Computed values

## ScInS2 (P63/mmc)
DFT-LDA results
calculated band gap E<sub>g</sub>: 0.39 eV

## rhombohedral Cd<sub>5</sub>Hg<sub>2</sub>Se<sub>2</sub>Te<sub>5</sub> (#160)
r2SCAN meta-GGA results
calculated band gap E<sub>g</sub>: 0.00 eV